First-principles data

## copper tin niobium sulfide (CuSnNbS5) (P21/m, no. 11)
DFT-HSE06 results
theoretical Eg (direct): 0.91 eV